First-principles data

Sn(IO3)4 (P-1), interstitial H by DFT-HSE06 => charge-state transition level (+1/−1) referenced to the VBM 2.85 eV, charge-state transition level (+1/−1) under the CBM 1.36 eV
B$_6$Ba$_7$O$_{18}$Pd (No. 148), (11$\bar{2}$0) surface, top layer half a layer of Ba$_2$O$_2$, then Ba by DFT-r2SCAN => offset of occupied surface levels above the VB edge 0.22 eV, tensile surface stress τ averaged over in-plane directions 0.7 N/m
CsTmZnTe$_3$ (cesium thulium zinc telluride) (No. 63), Pr incorporated on the Tm sublattice, Δμ at the growth limit of lowest defect ΔH$_f$ by r²SCAN+rVV10 with HSE06 band edges => formation energy E$_f$ of the defect with charge 0 for a Fermi level at the top of the valence band 0.02 eV
GaAlO3 (R32), Si on Ga's site by r²SCAN with HSE06 band edges => charge-state transition level (+1/0) referenced to the VBM 5.99 eV, donor ionization energy (+1/0) 0.03 eV
Mg$_6$Sn$_2$Ge (magnesium tin germanide) (No. 71), (110) surface, top layer 3 Mg, then Sn$_2$Ge, from the bulk band edges by DFT-r2SCAN => electron affinity χ 2.9 eV
ordered Mg$_{0.5}$Zn$_{0.5}$S (No. 26), Nd incorporated on the Zn sublattice by r²SCAN with HSE06 band edges (remark: further charges may be stable) => 300 K emission peak width (FWHM) for capture of a VBM hole by the 0 charge state 0.35 eV
CoSbS (P213), (100) surface, ending in SbS over Co by DFT-r2SCAN => surface energy σ 1.0 J m-2
cadmium monosulfide (No. 186), Cl incorporated on the S sublattice, site 2a: 0 0 0.13 by DFT-HSE06 => charge-state transition level (+1/0) referenced to the VBM 2.14 eV, donor ionization energy (+1/0) 0.03 eV
AlCu$_2$GaS$_2$Se$_2$ (No. 5), Mn incorporated on the Cu sublattice, site 2a: 0 0 0 by r²SCAN with HSE06 band edges => charge-state transition level (+1/0) referenced to the VBM 2.13 eV, donor ionization energy (+1/0) 0.04 eV
tin(IV) oxide (No. 136), vanadium hopping between interstitial positions, rutile, q = +3, unpaired electrons: 2 by DFT-HSE06 => [0 0 1] migration barrier 0.79 eV
Ba$_2$Pd$_4$AgSb$_3$ (barium palladium silver antimonide) (No. 115), (100) surface, top layer BaPd$_2$AgSb, then BaPd$_2$Sb$_2$ by DFT-r2SCAN => work function Φ 3.5 eV
Ba$_2$O$_6$SrTe (No. 148), (0001) surface, top layer half a layer of Sr, then Ba by DFT-r2SCAN => onset of empty surface states below the bulk CB edge 1.59 eV, tensile surface stress τ averaged over in-plane directions 1.4 N/m
monoclinic ZrO2 (P21/c), Hf on Zr's site next to a vacancy of O by DFT-HSE06 => binding energy of the complex (Hf$_{\mathrm{Zr}}$ (q = 0) + Va$_{\mathrm{O}}$ (q = +2) ⇌ (Hf$_{\mathrm{Zr}}$-Va$_{\mathrm{O}}$) (q = +2), positive means attraction) 0.01 eV, binding energy of the complex (Hf$_{\mathrm{Zr}}$ (q = 0) + Va$_{\mathrm{O}}$ (q = +1) ⇌ (Hf$_{\mathrm{Zr}}$-Va$_{\mathrm{O}}$) (q = +1), positive means attraction) -0.04 eV, binding energy of the complex (Hf$_{\mathrm{Zr}}$ (q = 0) + Va$_{\mathrm{O}}$ (q = 0) ⇌ (Hf$_{\mathrm{Zr}}$-Va$_{\mathrm{O}}$) (q = 0), positive means attraction) -0.03 eV, binding energy of the complex (Hf$_{\mathrm{Zr}}$ (q = 0) + Va$_{\mathrm{O}}$ (q = -1) ⇌ (Hf$_{\mathrm{Zr}}$-Va$_{\mathrm{O}}$) (q = -1), positive means attraction) -0.04 eV
SrGa2Si2O8 (P21/c), interstitial H, in the growth that favours it most by r²SCAN with HSE06 band edges => formation energy E$_f$ of the defect with charge +1 for a Fermi level at the top of the valence band -2.19 eV, formation energy E$_f$ of the defect with charge -1 for a Fermi level at the top of the valence band 6.57 eV
hafnium(IV) oxide (No. 29), migration of the In$_{\mathrm{Hf}}$–Va$_{\mathrm{Hf}}$ pair, polar orthorhombic, q = -5 by DFT-HSE06 (remark: The guest and the vacancy have formal charges of one sign, so they may repel, and be kept together only by the definition; The r2SCAN search in 96 sites also met a path whose top is at only about 2.2 eV) => (0 1 0) in-plane migration barrier 2.77 eV, max. E$_{TS}$ over solute jumps 2.54 eV
boron subphosphide (No. 166), Se incorporated on the P sublattice, Δμ at the growth limit of lowest defect ΔH$_f$ by r²SCAN with HSE06 band edges (remark: further charges may be stable) => formation energy E$_f$ of the defect with charge +1 for a Fermi level at the top of the valence band -1.29 eV, formation energy E$_f$ of the defect with charge 0 for a Fermi level at the top of the valence band 0.81 eV